First-principles data

Calculations on NiC2O4 (P21/c) with HSE06 hybrid DFT yield a theoretical Eg of 5.05 eV.
Calculations on Ba3Cr2WO9 (P63/mmc) with HSE06 hybrid DFT yield a theoretical Eg of 3.28 eV.
Calculations on Er₂PmNa₃S₆ (C2/m, monoclinic) with HSE06 hybrid DFT (remark: 4f levels left out) yield a theoretical Eg of 3.19 eV.
Calculations on C₁₉H₁₈N₂O (Cc, monoclinic) with r2SCAN+rVV10 yield a theoretical Eg of 1.99 eV.